Calculated properties

Within r²SCAN+rVV10 on rev-vdW-DF2 geometries, an ordered monolayer of the phosphonic acid C10H6F17O3P (R-PO(OH)2 → RPO3H* + H*, R = 1H,1H,2H,2H-perfluorodecyl, H* on a surface anion) on bare monoclinic HfO2(001) (3.79 molecules per nm², 1 per cell) (remark: not checked against measurements; includes a rearrangement of the surface) is found to have an average reaction energy per adsorbate (uncoated surface and gas as reference, negative = favourable) of -4.70 eV.

Within CCSD(T)//PBE0-D3(BJ), the gas-phase reaction IrHCl2 → IrCl + HCl (remark: not checked against measurements; spin-orbit coupling is treated only roughly; the program warned about an electronic state) is found to have a heat of reaction at 298 K (ΔH, negative if exothermic) of 210.0 kJ/mol.

the gas-phase dissociative ionization e⁻ + GeCl2(NCMe) → GeCl(NCMe)⁺ + Cl + 2 e⁻ (NCMe: acetonitrile) was studied in CCSD(T)//ωB97X-D3(BJ) (remark: not checked against measurements), where its thermochemical threshold at 0 K equals 10.06 eV.

Si<sub>In</sub> in cubic indium arsenide (space group No. 216) (charge state +1) was studied in PBEsol (partly with r²SCAN force constants) + T-matrix (remark: not checked against measurements; the defect's scattering is probably a little low; a weak resonance can come from the cell's size; the host's gap nearly or wholly closes in this functional), where its phonon-scattering resonance frequency f<sub>res</sub> equals 2.4 THz.